Computed values

monoclinic Hf0.5Zr0.5O2, space group P21/c, with Lu on 12.5% and Nb on 12.5% of cation sites, zero stress, one Hf12Zr12Lu4Nb4O64 special quasirandom structure (SQS); PBEsol (remark: not checked against measurements); mean optical permittivity: 5.30